DFT (r2SCAN) gives ScAl₂Si (I4/mmm, No. 139) a σ_abs/V for a small spherical nanoparticle in water at λ = 400–700 nm of 9.3 μm²/μm³ and a σ_abs/V for a small spherical nanoparticle in water at λ = 700–1350 nm of 4.3 μm²/μm³. r²SCAN+rVV10 predicts that Bi₂SbTe₃ (P3̄m1, No. 164) has a σ_abs/V for a small spherical nanoparticle in water at λ = 400–700 nm of 7.0 μm²/μm³ and a σ_abs/V for a small spherical nanoparticle in water at λ = 700–1350 nm of 1.7 μm²/μm³. DFT (r2SCAN) predicts that Mg₈Au₂Al (Imm2, No. 44) has a σ_abs/V for a small spherical nanoparticle in water at λ = 400–700 nm of 9.6 μm²/μm³ and a σ_abs/V for a small spherical nanoparticle in water at λ = 700–1350 nm of 4.2 μm²/μm³. DFT (r2SCAN) predicts that Ti6BSe2 (P-62m) has a σ_abs/V for a small spherical nanoparticle in water at λ = 400–700 nm of 14 μm²/μm³ and a σ_abs/V for a small spherical nanoparticle in water at λ = 700–1350 nm of 3.9 μm²/μm³. DFT (r2SCAN) gives Hf₅Re₂₄ (I4̄3m, No. 217) a σ_abs/V for a small spherical nanoparticle in water at λ = 400–700 nm of 7.7 μm²/μm³ and a σ_abs/V for a small spherical nanoparticle in water at λ = 700–1350 nm of 3.0 μm²/μm³. DFT (r2SCAN) predicts that Ti3PtC (Cmcm) has a σ_abs/V for a small spherical nanoparticle in water at λ = 400–700 nm of 15 μm²/μm³ and a σ_abs/V for a small spherical nanoparticle in water at λ = 700–1350 nm of 4.6 μm²/μm³. r²SCAN+rVV10 predicts that AgSb₃ (R3̄m, No. 166) has a σ_abs/V for a small spherical nanoparticle in water at λ = 400–700 nm of 6.2 μm²/μm³ and a σ_abs/V for a small spherical nanoparticle in water at λ = 700–1350 nm of 2.2 μm²/μm³. DFT (r2SCAN) predicts that Mg₃Cu₄Ge₂ (P6̄2m, No. 189) has a σ_abs/V for a small spherical nanoparticle in water at λ = 400–700 nm of 17 μm²/μm³ and a σ_abs/V for a small spherical nanoparticle in water at λ = 700–1350 nm of 4.7 μm²/μm³.